Formula & Space group & System & Method & Result \\
\hline
rhombohedral SrReO$_{3}$ & R$\bar{3}$c & spins: c & HSE06 with spin-orbit coupling & E$_{g}$ (HSE06+SOC) 2.36 eV; signed inversion gap at the HSE06 level (positive if normal, negative if inverted) 2.63 eV \\
trigonal BiTeI & P3m1 & - & HSE06 with spin-orbit coupling & E$_{g}$ (HSE06+SOC) 0.44 eV \\